InBi2Se4 (space group R-3m), element: Bi by r²SCAN, with a core hole => mean Bi 4f7/2 BE (with core hole) 157.99 eV, site-to-site spread in Bi 4f7/2 binding energy (max − min) 0.00 eV